N dangling bond (backed by three Ga) with added H near the interface of SiO2 on the polar faces of Al0.25Ga0.75N, 1.1 Å into the Al0.25Ga0.75N from interface 2, the N face, (000-1), of Al0.25Ga0.75N against SiO2 | HSE06 (remark: one site in one model; a lower structure may be missing; not checked against measurements) | binding energy (positive if bound) relative to interstitial H 4.8 Å into the Al0.25Ga0.75N (Fermi level at mid-gap of Al0.25Ga0.75N) 3.16 eV | binding energy (positive if bound) relative to interstitial H 4.8 Å into the Al0.25Ga0.75N (Fermi level at the CBM of Al0.25Ga0.75N) 1.75 eV